First-principles data

[r2SCAN] Ru (P63/mmc), substitutional-interstitial Ti-H pair (Ti on the Ru site), 4.28 Å pair in a 96-site cell, 1 host atom common to both first shells, H–Ru coordination number 6: shortest H-Ru distance = 1.92 Å